## α-Al2O3 (R-3c), interstitial Ni, net spin 1 μB at charge +1 and 0 μB at charge 0
r2SCAN meta-GGA results
mass-weighted lattice relaxation ΔQ between the +1 and 0 charge states: 6.67 amu^½ Å
maximum ionic displacement between the +1 and 0 charge states: 0.79 Å

## w-aluminum nitride, Cr$_\text{Al}$ defect, spin state with total moment 3 μB for defect charge 0 and 4 μB for defect charge -1
DD-r2SCAN results
mass-weighted lattice relaxation ΔQ between the 0 and -1 charge states: 1.08 amu^½ Å
maximum ionic displacement between the 0 and -1 charge states: 0.13 Å